First-principles data

gaseous SbHCl2 (name: dichlorohydridoantimony) was studied in CCSD(T)//ωB97X-D3(BJ) (remark: not checked against measurements), where its vertical ionization energy equals 10.17 eV, its adiabatic ionization energy (the cation is rearranged) equals 9.17 eV, its vertical electron affinity equals 0.25 eV, its adiabatic electron affinity equals 1.76 eV and its anion vertical detachment energy equals 3.50 eV.